DFT results

crystal  space group  theory  result
Cs2HgSnS4  C2/m  r²SCAN+rVV10  formation energy -0.88 eV/atom
O₅Sc₂Ti  #62  DFT-HSE06  theoretical bandgap 4.90 eV